DFT results

With HSE06, we obtain for the (11-20) surface of MgLu2TiO6 (R-3) (10.9 Å film) a theoretical lowest direct bandgap of 5.008 eV. With sX-LDA, we obtain for ordered Mg0.5Zn0.5S (010) (Pmc21) (6.8-Å-thick slab) a theoretical lowest direct bandgap of 3.596 eV. Calculations on BaLi2SiTe4 (100) (I-42m) (15.0-Å-thick slab) with HSEsol yield a theoretical lowest direct bandgap of 1.738 eV. With mBEEF, we obtain for Cs2AgIrCl6 (Fm-3m) a theoretical lowest direct bandgap of 1.028 eV.